compound & symmetry & theory & remark & result \\
\hline
Tm$_{3}$Sb$_{5}$O$_{12}$ & I-43m & DD-r2SCANH & 4f levels left out & calculated band gap 4.97 eV \\
Fe$_{3}$Ni$_{13}$ & Im-3m & r2SCAN+DMFT at 600 K with a fixed double counting & - & resistivity's change with a tenth of the assumed scattering rate 23 %; paramagnet's electronic thermal conductivity at 600 K by DMFT 22.4 W/(m K) \\